GGA-PBEsol gives ordered K0.5Rb0.5HF2 (I422) a volume of 14.4 Å³ per atom.

HSE03 predicts that La2Ag2SiZn (P3m1) (on the lattice of La2Ag2SiSn) has a density of states within about 0.2 eV of the Fermi level of 0.833 states/eV per atom.

OFR2 predicts that Mn2FeCo (Pmm2) (at 4 GPa) has a density of states within about 0.2 eV of the Fermi level of 1.092 states/eV per atom and a mean Fermi velocity of 2.847 10⁵ m/s.

LDA predicts that Ir4As4Te3Se (R3) has an electron effective mass of 0.35 electron masses.